First-principles data

compound, symmetry, system, method, result
VMoN2, P3m1, -1% biaxial strain in the (0001) plane, MACE-MPA-0 (machine-learned potential), "energy relative to the unstrained cell 3.861 meV/atom; mean in-plane stress, positive in tension -6.675 GPa"
GaBAsSb, "Pmm2, no. 25", -1.5% [100] uniaxial strain, DFT (PBE), longest distance from As to its first shell of neighbours 2.450 Å; mean transverse strain 0.327 %